DFT results

crystal & system & functional & remark & A$_{iso}$(¹⁷⁷Hf) [MHz] & ¹⁷⁷Hf dipolar HFC A$_{dip}$ (A∥ = A$_{iso}$ + 2A_dip) [MHz] \\
\hline
m-HfO$_{2}$ & nearest-neighbor La$_\text{Hf}$–Cu$_\text{i}$ pair, charge -1, spin 1/2, about C1 symmetry, nucleus: Hf with 7 O at 2.10 to 2.26 Å and 1 Cu at 2.69 Å, 2.69 Å from the atom with the most spin & hybrid DFT (HSE06) & hardly checked against measurements for such a metal; this charge is never the stable one; the orbital term is left out, and may be large; the isotropic part lacks core polarization & -1.06 & 3.89 \\